Simulation summary

According to TASK, Ca8SeSTe6 (Pmm2, #25) has a computed energy gap of 3.4 eV.
According to PET-OMAD-S (machine-learned potential), PdInSn (F-43m, #216) has an average volume per atom of 22 A^3/atom.